At the DFT-r2SCAN level, the neutral Pd self-interstitial (Pd_{i}) in monoclinic hafnium zirconium palladium silicide (Hf2ZrPd4Si4) (C2/m) (simulation box of 33 atoms) shows a theoretical gap between filled and empty levels of 0.000 eV.
At the r2SCANh level, a Ga-on-Al substitution (Ga_{Al}) in orthorhombic Al2BiSbO8 (Cmmm) (1 out of 4) shows a theoretical gap between filled and empty levels of 1.748 eV.
At the r2SCAN+D3(BJ)-ATM+SOC level, Sn substituting for In (site 2 of 2) in In2GaAs3 (R3) (1 in 8) shows a theoretical gap between filled and empty levels of 0.000 eV.
According to DFT-HSE06, a Sb-on-Se substitution (Sb_{Se}) in 2H-tungsten diselenide (P63/mmc) (1 out of 16) has a theoretical gap between filled and empty levels of 0.000 eV.
At the DSH level, an Au-on-Ga substitution (Au_{Ga}) in β-gallium(II) selenide (1 out of 16) (remark: doubtful: the step to a band edge, which was taken from another method's bands, may not hold here) shows a theoretical gap between filled and empty levels of 0.746 eV.
At the DFT-PBEsol level, CsKMgPb (P21/m) shows a theoretical gap between filled and empty levels of 0.069 eV.
According to r2SCAN0, a neutral Li-on-Nb antisite in Li3NbO4 (Pmn21) (32-atom cell) has a theoretical gap between filled and empty levels of 4.392 eV, a net spin moment of the cell of 4 μB and a largest spin moment on one atom of 0.921 μB.
At the AM05 level, a N-on-O substitution (N_{O}) (3-fold site) in rhombohedral magnesium nickel oxide (MgNi4O8) (R-3m) (12.5% N substitution) shows a theoretical gap between filled and empty levels of 0.000 eV.